{"compound": "LiCuMgGeS4", "space_group": "I-4, #82", "method": "HSE06+D3", "net moment [μB per atom]": 0.00}
{"compound": "PbBe4Hf4Te4", "space_group": "C2/m", "method": "r2SCAN+rVV10", "net moment [μB per atom]": 0.00}
{"compound": "monoclinic celsian BaAl2Si2O8", "method": "PBEsol", "net moment [μB per atom]": 0.00}
{"compound": "Ni(NO3)2", "space_group": "R-3, #148", "method": "r2SCAN+U+rVV10", "net moment [μB per atom]": 0.00}
{"compound": "Tm3Pd3Ga8", "space_group": "Immm, #71", "method": "r2SCAN", "remark": "4f moments left out", "net moment [μB per atom]": 0.00}
{"compound": "MgMoN2", "space_group": "P63/mmc", "method": "HSE06", "net moment [μB per atom]": 0.00}
{"compound": "Al9O12(AsO4)", "space_group": "P2_1, #4", "method": "r2SCAN", "net moment [μB per atom]": 0.00}
{"compound": "Li2Sc2Hf3N6", "space_group": "R-3m, #166", "method": "r2SCAN", "net moment [μB per atom]": 0.00}